Crystal, Case, Functional, Remark, Carbon-13 contact hyperfine coupling [MHz], ¹³C anisotropic hyperfine parameter b (A∥ = a + 2b) [MHz]
4H-silicon carbide, "defect pair of a P atom occupying a C lattice site and a Ti atom occupying a Si lattice site, 4H polytype, charge 0, spin 1/2, on the quasi-cubic site of C and the quasi-cubic site of Si, about Cs symmetry, nucleus: C with 4 Si at 1.87 to 1.89 Å, 4.04 Å from the atom with the most spin, mean of 2 alike", r²SCAN on HSE06 geometries, not fully relaxed; in a test radical the isotropic part was over 25% off the all-electron value, 20.8, 1.02